AlN, nearest-neighbor Li_Al–Ca_Al pair, charge 0, spin 1/2, about C1 symmetry, nucleus: Ca with 5 N at 2.21 to 2.89 Å, part of the defect, 2.48 Å from the atom with the most spin
functional: DD-PBE0 on HSE06 geometries
quadrupole coupling eQVzz/h of ⁴³Ca: -1.58 MHz
net spin on the atom (in its Voronoi cell): 0.013 electrons

monoclinic ZrO2 [P21/c], nearest-neighbor Si_Zr–Ca_Zr pair, charge -1, spin 1/2, about C1 symmetry, nucleus: Ca with 7 O at 2.19 to 2.61 Å, part of the defect, 4.69 Å from the atom with the most spin
functional: r2SCAN on HSE06 geometries
remark: this charge is never the stable one
quadrupole coupling eQVzz/h of ⁴³Ca: -5.23 MHz
net spin on the atom (in its Voronoi cell): 0.006 electrons

monoclinic HfO2 [P21/c], nearest-neighbor F_O–Ca_Hf pair, charge 0, spin 1/2, on the O site with 3 Hf at a mean 2.08 Å, about C1 symmetry, nucleus: Ca with 1 F at 2.23 Å and 6 O at 2.25 to 2.38 Å, part of the defect, 2.35 Å from the atom with the most spin
functional: DFT-HSE06
remark: this charge is never the stable one; the sign means little, as η is near 1
quadrupole coupling eQVzz/h of ⁴³Ca: 3.37 MHz
field-gradient asymmetry η: 0.94

GaN, nearest-neighbor F_i–Ca_Ga pair, charge -1, spin 1/2, about C1 symmetry, nucleus: Ca with 1 F at 2.19 Å and 4 N at 2.22 to 2.40 Å, part of the defect, 2.4 Å from the atom with the most spin
functional: DFT-HSE06
remark: the sign means little, as η is near 1
quadrupole coupling eQVzz/h of ⁴³Ca: 3.75 MHz
field-gradient asymmetry η: 0.96